{"formula": "monoclinic HfO2", "sg": "P2_1/c", "case": "Mn incorporated on the Hf sublattice, charge 0, spin 3/2, about C1 symmetry, nucleus: Mn with 6 O at 1.84 to 2.16 Å, part of the defect and with the most spin", "xc": "r2SCAN on HSE06 geometries", "spin density integrated over the atom's Voronoi cell [electrons]": 2.938}
{"formula": "diamond cubic Si", "sg": "Fd-3m", "case": "Te on Si's site, charge +1, spin 1/2, about Td symmetry, nucleus: Si with 4 Si at 2.35 to 2.36 Å, 3.87 Å from the atom with the most spin, mean of 12 alike", "xc": "r2SCAN on HSE06 geometries", "remark": "probably depends on the cell's size; sensitive to the k-mesh", "spin density integrated over the atom's Voronoi cell [electrons]": 0.009}
{"formula": "4H-SiC", "sg": "P63mc", "case": "F on C's site next to P on Si's site, 4H polytype, charge +1, spin 1/2, on the hexagonal site of Si and the quasi-cubic site of C, about C1 symmetry, nucleus: P with 3 C at 1.84 to 1.87 Å, part of the defect, 3.23 Å from the atom with the most spin", "xc": "r2SCAN on HSE06 geometries", "spin density integrated over the atom's Voronoi cell [electrons]": 0.085}
{"formula": "quartz (SiO2)", "sg": "P3_221", "case": "Si vacancy adjacent to the H interstitial, charge -2, spin 1/2, about C1 symmetry, nucleus: Si with 4 O at 1.58 to 1.64 Å, 3.71 Å from the atom with the most spin", "xc": "DD-PBE0 on HSE06 geometries", "spin density integrated over the atom's Voronoi cell [electrons]": 0.004}
{"formula": "beta-Si3N4", "case": "Mg incorporated on the Si sublattice adjacent to O incorporated on the N sublattice, charge +1, spin 1, on the N site with 3 Si at a mean 1.74 Å, about C1 symmetry, nucleus: Si with 4 N at 1.71 to 1.74 Å, 1.74 Å from the atom with the most spin", "xc": "HSE06", "spin density integrated over the atom's Voronoi cell [electrons]": 0.001, "local s-channel spin population (PAW-sphere projection) [electrons]": -0.003, "p-orbital spin population in the atom's PAW sphere [electrons]": -0.007, "d-orbital spin population in the atom's PAW sphere [electrons]": 0.006}
{"formula": "cassiterite (SnO2)", "case": "N incorporated on the O sublattice, charge 0, spin 1/2, about C2v symmetry, nucleus: Sn with 5 O at 2.03 to 2.07 Å and 1 N at 2.10 Å, 2.1 Å from the atom with the most spin", "xc": "DD-PBE0 on HSE06 geometries", "spin density integrated over the atom's Voronoi cell [electrons]": -0.004}
{"formula": "monoclinic ZrO2", "case": "N incorporated on the O sublattice adjacent to the H interstitial, charge -1, spin 1/2, on the O site with 3 Zr at a mean 2.09 Å, about C1 symmetry, nucleus: Zr with 7 O at 2.03 to 2.28 Å, 3.35 Å from the atom with the most spin", "xc": "HSE06", "remark": "this charge is never the stable one", "spin density integrated over the atom's Voronoi cell [electrons]": 0.057, "local s-channel spin population (PAW-sphere projection) [electrons]": 0.004, "d-orbital spin population in the atom's PAW sphere [electrons]": 0.039}